Simulation summary

| Crystal | Theory | Permanent electric dipole moment (μ) [D] |
|---|---|---|
| gaseous SiH2ClOC(CH3)(O) | ωB97X-D3(BJ) | 1.88 |